formula  system  theory  remark  result
a-SiO2 with an OH site density of 4.1 sites/nm²  reaction O-H* + SiH(NMe2)3 → O-SiH(NMe2)2* + HNMe2 (SiH(NMe2)3 = tris(dimethylamino)silane) at a full inhibitor layer of (dimethylamino)trimethylsilane (bound by SiMe3(NMe2) + H* → SiC3H9* + C2H7N; 2.8 per nm²), less one molecule per cell,, 1.45 nm² cell, gas at 10 Pa  transition-state theory on HSE06-D3(BJ)//r2SCAN+rVV10  not checked against measurements; a higher saddle may lie on the way; an unconfirmed saddle; one patch of a glass that a learned potential made; the by-product is still bonded; the slab has a lower form; with estimated vibrations  log10 of the site-normalised net rate (s⁻¹) at 150 °C, parallel reactions not considered -7.5; log10 of the site-normalised net rate (s⁻¹) at 250 °C, parallel reactions not considered -6.6; log10 of the site-normalised net rate (s⁻¹) at 350 °C, parallel reactions not considered -6.0
a-Al2O3 with an OH site density of 7.2 sites/nm²  reaction O-H* + MoO2Br2 → O-MoO2Br* + HBr at a full inhibitor layer of aniline (bound by aniline + OH* → C6H6N* + H2O; 4.5 per nm²), 1.11 nm² cell, gas at 10 Pa  transition-state theory on optB88-vdW//r2SCAN+rVV10  not checked against measurements; from a constrained structure, not a true saddle; one patch of a glass that a learned potential made; the slab has a lower form; the top may be a constrained point on the way into the layer; with estimated vibrations  log10 of the site-normalised net rate (s⁻¹) at 250 °C, parallel reactions not considered -14.8; log10 of the site-normalised net rate (s⁻¹) at 400 °C, parallel reactions not considered -11.7; log10 of the site-normalised net rate (s⁻¹) at 550 °C, parallel reactions not considered -9.7
amorphous Si3N4 film surface with NH2 and NH site densities of 4.3 and 4.3 nm⁻², respectively  reaction N-H* + MoO2Cl2 → N-MoO2Cl* + HCl at a full inhibitor layer of 2,2,6,6-tetramethyl-3,5-heptanedione (enol) (bound by Hthd + NH2* → C11H19O2* + NH3; 1.7 per nm²), 1.16 nm² cell, gas at 10 Pa  transition-state theory on r2SCAN+rVV10  not checked against measurements; from a constrained structure, not a true saddle; its edge-sharing tetrahedra may be unusually reactive; one patch of a glass that a learned potential made; the slab has a lower form; with estimated vibrations  log10 of the site-normalised net rate (s⁻¹) at 250 °C, parallel reactions not considered -12.6; log10 of the site-normalised net rate (s⁻¹) at 400 °C, parallel reactions not considered -9.8; log10 of the site-normalised net rate (s⁻¹) at 550 °C, parallel reactions not considered -8.0
bare Cu(111)  reaction HfCl4 → HfCl3* + Cl* at a full inhibitor layer of CF3COOH (bound by CF3COOH → C2O2F3* + ½ H2; 6.1 per nm²), less one molecule per cell,, 1.48 nm² cell, gas at 10 Pa  transition-state theory on rev-vdW-DF2//r2SCAN+rVV10  not checked against measurements; from a constrained structure, not a true saddle; the inhibitors move aside, over an unknown barrier; the product can fall back, so it assumes a further step that takes 1 s; the top may be a constrained point on the way into the layer; with estimated vibrations  log10 of the site-normalised net rate (s⁻¹) at 150 °C, parallel reactions not considered -1.5; log10 of the site-normalised net rate (s⁻¹) at 250 °C, parallel reactions not considered -3.5; log10 of the site-normalised net rate (s⁻¹) at 350 °C, parallel reactions not considered -4.8